the ZrRhAu (100) surface in I4mm, #107 (8.5 Å film) was studied in r²SCAN, where its mean nearest-neighbour distance equals 2.691 Å, its z_max − z_min of the slab's atomic positions equals 6.921 Å and its shortest interatomic distance equals 2.559 Å.